Simulation summary

We ran DFT (r2SCAN) on Ag4AuSn (space group Amm2) and found that its optical absorption per unit volume of a small spherical particle in water between 400 and 700 nm is 20 μm²/μm³ and its optical absorption per unit volume of a small spherical particle in water between 700 and 1350 nm is 2.3 μm²/μm³.

When cubic MnAuZn2 (space group Fm-3m) is calculated with DFT (r2SCAN), the optical absorption per unit volume of a small spherical particle in water between 400 and 700 nm is 22 μm²/μm³ and the optical absorption per unit volume of a small spherical particle in water between 700 and 1350 nm is 6.1 μm²/μm³.

We ran DFT (r2SCAN) on orthorhombic Y2AuGe (space group Amm2) and found that its optical absorption per unit volume of a small spherical particle in water between 400 and 700 nm is 19 μm²/μm³ and its optical absorption per unit volume of a small spherical particle in water between 700 and 1350 nm is 6.0 μm²/μm³.

We ran DFT (r2SCAN) on trigonal Rh2SnS3 (space group P-3m1) and found that its optical absorption per unit volume of a small spherical particle in water between 400 and 700 nm is 13 μm²/μm³ and its optical absorption per unit volume of a small spherical particle in water between 700 and 1350 nm is 5.5 μm²/μm³.

When tetragonal ordered Ta0.5Nb0.5Pt7 (space group P4/mmm) is calculated with DFT (r2SCAN), the optical absorption per unit volume of a small spherical particle in water between 400 and 700 nm is 10 μm²/μm³ and the optical absorption per unit volume of a small spherical particle in water between 700 and 1350 nm is 2.5 μm²/μm³.

We ran r2SCAN+rVV10 on rhombohedral Y8ZnTe4Se3 (space group R-3m) and found that its optical absorption per unit volume of a small spherical particle in water between 400 and 700 nm is 22 μm²/μm³ and its optical absorption per unit volume of a small spherical particle in water between 700 and 1350 nm is 13 μm²/μm³.

We ran DFT (r2SCAN) on tetragonal Ca2TaPt4Ga3 (space group P-4m2) and found that its optical absorption per unit volume of a small spherical particle in water between 400 and 700 nm is 19 μm²/μm³ and its optical absorption per unit volume of a small spherical particle in water between 700 and 1350 nm is 5.7 μm²/μm³.

We ran DFT (r2SCAN) on tetragonal SrCu2Ga2 (space group I4/mmm) and found that its optical absorption per unit volume of a small spherical particle in water between 400 and 700 nm is 26 μm²/μm³ and its optical absorption per unit volume of a small spherical particle in water between 700 and 1350 nm is 3.3 μm²/μm³.

When CaNi6Al12 (space group R-3m) is calculated with DFT (r2SCAN), the optical absorption per unit volume of a small spherical particle in water between 400 and 700 nm is 12 μm²/μm³ and the optical absorption per unit volume of a small spherical particle in water between 700 and 1350 nm is 3.5 μm²/μm³.

When trigonal Ag3ZnGa6 (space group P-3m1) is calculated with DFT (r2SCAN), the optical absorption per unit volume of a small spherical particle in water between 400 and 700 nm is 5.2 μm²/μm³ and the optical absorption per unit volume of a small spherical particle in water between 700 and 1350 nm is 1.9 μm²/μm³.

When orthorhombic Y6Ir5 (space group Immm) is calculated with DFT (r2SCAN), the optical absorption per unit volume of a small spherical particle in water between 400 and 700 nm is 22 μm²/μm³ and the optical absorption per unit volume of a small spherical particle in water between 700 and 1350 nm is 4.8 μm²/μm³.

We ran DFT (r2SCAN) on CaRh2Al (space group P4/mmm) and found that its optical absorption per unit volume of a small spherical particle in water between 400 and 700 nm is 24 μm²/μm³ and its optical absorption per unit volume of a small spherical particle in water between 700 and 1350 nm is 5.7 μm²/μm³.